Computed values

crystal, space group, system, method, remark, lowest optical-branch frequency at the BZ center (negative for an imaginary mode) [1/cm]
ordered Mg₀.₅Hg₀.₅S, "R3m, no. 160", (0001) in-plane biaxial strain of -3%, PBEsol, -, 38.69
ZnCuO₂, "R3m, no. 160", -, PBE, -, 78.16
GaN (gallium mononitride), "P6₃/mmc, no. 194", -, rev-vdW-DF2, doubtful, 12.60
sudburyite (palladium monoantimonide), -, "biaxially strained by +4.5% in the (101̄0) plane, cell otherwise fixed", MACE-MPA-0 (machine-learned potential), -, 52.25
In₃AsSb₂, "Imm2, no. 44", -, PBEsol, -, 39.48
YTlO3, R32, -, LDA, -, 109.1
Pt₆Ge₂Si, "P6̄, no. 174", -, MACE-MPA-0 (machine-learned potential), -, -51.94
MgTiO₃ (magnesium titanium trioxide), "R3m, no. 160", -, PET-OMat-S (machine-learned potential), -, -102.9
ZnPdMg₂, "P4/mmm, no. 123", "-3% [110] uniaxial strain, lateral dimensions fixed", PBE, -, 125.7
ReTa, "Cmmm, no. 65", +1% [010] uniaxial strain, LDA, -, 143.3
MgZnO2, Cmmm, "+1.6% biaxial strain in the (001) plane, other dimensions held", PET-OMAD-S (machine-learned potential), -, 75.68
AlNbN₂, "P3̄m1, no. 164", "biaxially strained by +2.4% in the (0001) plane, cell otherwise fixed", r2SCAN, -, 187.4
GeSSe, "P3m1, no. 156", (0001) in-plane biaxial strain of -0.8%, PBE+D3, -, 126.9
NbTi₄Zr₂N₇, "R3̄m, no. 166", -, PET-OMAD-S (machine-learned potential), -, 93.77
CoNi4Si10, C2/m, -, MACE-MPA-0 (machine-learned potential), -, 96.76
Ni₃Co₃FeMn, "P4̄m2, no. 115", -, MEAM (force field), -, 139.0